Simulation summary

formula & symmetry & system & theory & remark & result & measured \\
\hline
double perovskite Sr2AlTaO6 & Fm-3m & - & DFT-PBEsol & - & static ε$_{r}$ 25.8 & static permittivity 12 \\
KPt$_{2}$Se$_{3}$ & R-3m, rhombohedral & - & DFT-PBEsol & doubtful & relative permittivity ε$_{r}$ (electronic contribution, averaged over directions) 10.29; static refractive index n(0) averaged over directions 3.208 & - \\
Ag$_{2}$RuZr & P4/mmm, tetragonal & - & PET-OMat-S (machine-learned potential) & - & incompressibility 145 GPa & - \\
CdLiNaO$_{2}$ & P3m1, trigonal & +1.5% biaxial strain in the (11-20) plane & DFT-PBEsol & - & energy difference ΔE with respect to the unstrained lattice 2.034 meV/atom; average in-plane stress (tensile positive) 1.726 GPa & - \\
Pb$_{2}$Si & P3m1, trigonal & - & DFT-HSE06 & doubtful: it includes the strain energy of another functional's geometry & ΔH$_{f}$ 0.42 eV atom⁻¹ & - \\
Ag$_{2}$HfLiNaS$_{4}$ & P-42m, tetragonal & +1% biaxial strain in the (001) plane & DFT-HSE06 & - & calculated minimum vertical band gap 3.671 eV & - \\
GeSiSn$_{2}$ & Pmm2, orthorhombic & at 0.5 GPa & SCAN & - & density of states N(E) averaged over approximately E$_{F}$ ± 0.2 eV 0.044 states/eV per atom & - \\
AsGa$_{4}$Sb$_{3}$ & I-42m, tetragonal & - & DFT-PBEsol & without LO-TO splitting & highest Γ-point phonon frequency 240 cm-1 & - \\
Ta2WCu & Fm-3m & - & EAM (force field) & - & lowest zone-center optical phonon frequency (negative if imaginary) 127.8 cm-1 & - \\
Al$_{3}$As$_{4}$Ga & P-43m, cubic & -3% biaxial strain in the (001) plane & DFT-r2SCAN & without LO-TO splitting & highest Γ-point phonon frequency 401 cm-1 & - \\
calcite-type CO$_{3}$Sr & - & - & BLYP & - & calculated band-gap energy 4.64 eV & - \\
Al$_{4}$As$_{4}$GaInP$_{2}$ & Cm, monoclinic & - & DFT-r2SCAN & - & hole eff. mass (directional harmonic avg.) 0.258 m_0 & - \\
GeKP & R3m, rhombohedral & - & PET-OMAD-S (machine-learned potential) & - & C$_{44}$ 21.12 GPa; Poisson's ratio ν$_{H}$ in the Hill approximation 0.230; longitudinal acoustic velocity (polycrystalline average) 4.635 km/s; polycrystalline transverse sound velocity 2.746 km/s; Debye temperature from elastic wave velocities 310.8 K & - \\
B19 MoIr & Pmma & +1% biaxial strain in the (001) plane & MACE-MPA-0 (machine-learned potential) & - & lowest zone-center optical phonon frequency (negative if imaginary) 101.3 cm-1 & - \\
AgInTi$_{2}$ & P4/mmm, tetragonal & - & DFT-PBEsol & - & ΔH$_{f}$ -0.11 eV atom⁻¹ & - \\
SrCa2TeSe2 & Cm & - & GLLB-SC & - & hole eff. mass (directional harmonic avg.) 0.483 m_0 & - \\
SrCaBr2 & R-3m & +1.5% uniaxial strain along [1-100] & DFT-r2SCAN & - & lattice constant c 29.22 Å; crystal density 2.934 g cm⁻³; average nearest-neighbor distance 3.080 Å; minimum first-shell distance around Br 3.046 Å; distance from Br to its farthest first-shell neighbor 3.180 Å; strain averaged over the two transverse directions -0.348 % & - \\
antimonselite (Sb$_{2}$Se$_{3}$) & - & -1% biaxial strain in the (010) plane & rVV10 & - & calculated minimum vertical band gap 0.747 eV & unstrained Sb2Se3 (Pnma): smallest direct gap 1.22 eV \\
GePTl & P3m1, trigonal & - & DFT (LDA) & - & incompressibility 60 GPa & - \\
La$_{4}$N$_{3}$ & I4/mmm, tetragonal & - & SevenNet-0 (machine-learned potential) & - & shear modulus (VRH average) 29.71 GPa; Young's modulus (Voigt–Reuss–Hill average) 80.18 GPa; C$_{11}$ 125.8 GPa; C$_{12}$ 77.04 GPa; C$_{13}$ 68.81 GPa; C$_{33}$ 119.2 GPa & - \\
Ba$_{4}$F$_{2}$O$_{3}$ & C2/m, monoclinic & - & DFT (LDA) & doubtful: it includes the strain energy of another functional's geometry & ΔH$_{f}$ -3.24 eV atom⁻¹ & - \\
Heusler InMgNi$_{2}$ & Fm-3m, cubic & - & DFT-PBEsol & - & room-temperature resistivity 6.3 μΩ·cm & - \\
Br$_{2}$KLi$_{4}$N & R-3m, rhombohedral & - & DFT-HSE06 & - & calculated band-gap energy 2.11 eV & - \\
CdInNiRh & F-43m, cubic & - & DFT (LDA) & - & calculated band-gap energy 0.00 eV & - \\